We ran HSE06 on a Li interstitial in cubic diamond (C) (charge-neutral, 1 unpaired spin) (remark: from a small supercell, whose images affect the defect strongly) and found that its interatomic distance r between Li and its 6th–7th closest C atoms is 1.82 Å, its k<sub>stretch</sub>(Li–C) for the 6th–7th nearest C is 7.0 eV/Å², its interatomic distance r between Li and its 8th–9th closest C atoms is 1.85 Å, its k<sub>stretch</sub>(Li–C) for the 8th–9th nearest C is 6.1 eV/Å², its separation between lithium and its 10th closest neighboring carbon atom is 1.95 Å and its k<sub>stretch</sub>(Li–C) for the 10th nearest C is 3.5 eV/Å².